{"formula": "bare WC(0001), ending in W", "case": "ordered monolayer of the carboxylic acid C13H26O2 (R-COOH → RCOO* + ½ H2, R = dodecyl), molecules packed at 5.47 per nm², 2 to a cell", "xc": "optB88-vdW on rev-vdW-DF2 geometries", "remark": "not checked against measurements; a carboxylate has bent over, and binds through its carbon too", "reaction energy per molecule (from the uncoated surface and the gas, negative if favourable) [eV]": -3.55}
{"formula": "the reaction IrCl(CO)3* → IrCl(CO)2* + CO* on Si-terminated IrSi(011) (axes b < a < c) precovered with 7.6 Si per nm²", "case": "1.57 nm² cell", "xc": "r2SCAN+rVV10//rev-vdW-DF2", "remark": "the same calculation in rev-vdW-DF2 missed its lab check on clean surfaces' barriers; an adsorbed state may be short-lived; it may split as it lands; only an estimate, as no saddle converged", "activation barrier from the adsorbed reactant [eV]": 0.76}
{"formula": "earliest intermediate in the cleavage of the Si-N bond joining Si(CH₂SiH₃)(OH)₂ to NHSiH₃ (a SiCN cluster model) by aqueous OH⁻ accompanied by N(CH₃)₄⁺", "case": "3 further explicit waters, etchant at 1 mol/L, its parts already together, associative path; at this point: adduct", "xc": "ωB97M-V/SMD//B3LYP-D4", "Si-N Wiberg bond order (bond to the leaving group)": 0.73, "intrinsic atomic orbital charge on the central Si [e]": 1.72, "intrinsic atomic orbital charge on the leaving N [e]": -1.17}
{"formula": "HfC", "sg": "Fm-3m", "case": "interstitial B, most stable site, B next to 3 C and 1 Hf", "xc": "r2SCAN", "Bader charge of B [e]": 0.93, "Bader volume of B [Å³]": 4.2}
{"formula": "monolayer of WSe2", "case": "one impact of a neutral 50 eV Ar atom, incident along the normal, aimed at a point 0.1 Å from the middle of the widest gap between the top atoms, on a line that passes 1.81 Å from Se at the top and 1.94 Å from Se at the top, slab at 0 K", "xc": "r2SCAN molecular dynamics", "remark": "one trajectory, not a mean", "closest approach of the projectile to any Se atom [Å]": 1.91, "closest approach of the projectile to any W atom [Å]": 1.91, "greatest recoil energy of any of the slab's Se atoms [eV]": 2.53, "greatest recoil energy of any of the slab's W atoms [eV]": 1.58}
{"formula": "monoclinic ZrO₂", "sg": "#14", "case": "pair made of Ti substituting for Zr and F in an interstitial position, charge -1, atom: Ti with 7 O at 1.86 to 2.56 Å, part of the defect", "xc": "HSE06 ΔSCF on r2SCAN geometries", "remark": "such values missed their lab check, which had only other elements", "core-level Ti 2p binding-energy shift (relative to Ti on Zr's site at charge 0) [eV]": -0.31}
{"formula": "zircon-type ZrSiO₄", "case": "pair made of F substituting for O and La substituting for Zr, charge +1, spin 1/2, about C1 symmetry, nucleus: O with 1 Si at 1.60 Å, 1 Zr at 2.14 Å and 1 La at 2.45 Å, 2.43 Å from the atom with the most spin", "xc": "DD-PBE0 on HSE06 geometries", "remark": "the defect's images may have set the spin's place", "isotropic ¹⁷O hyperfine coupling a [MHz]": -4.84, "axial ¹⁷O hyperfine coupling b (A∥ = a + 2b) [MHz]": -14.1, "quadrupole coupling eQVzz/h of ¹⁷O [MHz]": 3.40, "net spin on the atom (in its Voronoi cell) [electrons]": 0.077}
{"formula": "WCl₅ on O-precovered W(110) (half monolayer, threefold hollows, 2×1 periodicity)", "case": "molecular adsorbate, areal density 0.88 nm⁻²", "xc": "r2SCAN+rVV10", "remark": "partly dissociated, with a bond stretched by over 18%; at best metastable, as a reacted form is lower in r2SCAN+rVV10", "net Bader charge on the adsorbate [e]": -0.52, "work function change on adsorption [eV]": 0.49, "magnitude of the adsorbate's Hirshfeld spin moment [μB]": 1.77}